First-principles data

fluorite-type NiSi2 by r²SCAN -> near-Fermi-level density of states (DOS, window half-width ≈ 0.2 eV) 0.273 states/eV per atom, mean Fermi speed 6.767 10⁵ m/s
orthorhombic InGaAlP3(010) (No. 44), 8.0 Å film by GGA-PBE -> computed band-gap energy 1.3 eV